Calculated properties

With PET-OMat-S (machine-learned potential), we obtain for GeSb2Se4 (I-4m2) a formation energy from the elements of -0.15 eV atom⁻¹. With PBEsol, we obtain for La4Y4SnGe3O2 (Amm2) a D(E) averaged from about 0.4 eV below to about 0.4 eV above E_F of 0.767 states/eV per atom. With SCAN, we obtain for AlV₅ (C2/m) a D(E) averaged from about 0.2 eV below to about 0.2 eV above E_F of 1.225 states/eV per atom. Calculations on InPd₂Hf (P4/mmm) (uniaxially strained by +1.5% along [100]) with LDA yield a D(E) averaged from about 0.2 eV below to about 0.2 eV above E_F of 0.507 states/eV per atom, a mean Fermi speed of 4.080 10⁵ m/s, an E_strained − E_unstrained of 0.996 meV/atom and a stress along the uniaxial loading direction (positive for tension) of 1.010 GPa. With MACE-MPA-0 (machine-learned potential), we obtain for Ni₆PdGe₄ (P3m1) a second-order elastic constant C44 of 25.19 GPa, a Poisson's ratio (Hill) of 0.413, a longitudinal sound velocity v_l (polycrystalline) of 4.529 km s⁻¹, a transverse elastic wave velocity in the polycrystal of 1.745 km s⁻¹ and a Θ_D (elastic) of 248.4 K. With r2SCAN, we obtain for MgCuAgZn6 (Cm) (-0.75% biaxial strain in the (010) plane) a D(E) averaged from about 0.2 eV below to about 0.2 eV above E_F of 0.233 states/eV per atom, an E_strained − E_unstrained of 0.699 meV/atom and a mean biaxial stress (tension positive) of -0.965 GPa. With MACE-MPA-0 (machine-learned potential), we obtain for Lu₂Ba₂O₅ (Ima2) ((100) biaxial strain, ε = -0.75%) an E_strained − E_unstrained of 0.876 meV/atom and a mean biaxial stress (tension positive) of -1.038 GPa. Calculations on Bi₆Se₄S₂Te₃ (P1̄) with TM (remark: doubtful: it includes the strain energy of another functional's geometry) yield a formation energy from the elements of -0.33 eV atom⁻¹. Calculations on Ir₃Pd₃PtFe (Pmm2) with PBEsol yield a total magnetic moment per atom of 0.43 μB per atom. Calculations on In₄AgCuAu₂Te₈ (Amm2) ((001) biaxial strain, ε = +1%) with r2SCAN yield an a-axis lattice constant of 9.114 angstrom, a b-axis lattice constant of 9.131 angstrom, a unit-cell parameter c of 12.65 angstrom, a mass density of 6.450 g/cm3, a mean distance to the closest neighbouring atom of 2.723 angstrom and a shortest Ag–neighbor distance in the first coordination shell of 2.762 angstrom. Calculations on AlCrF₆ (Fm3̄m) with r2SCAN yield a maximum local spin moment of 2.824 μB. With HSE06, we obtain for CrPdSe₄ (P2/m) (AFM, alternating (100) planes) a maximum local spin moment of 3.089 μB.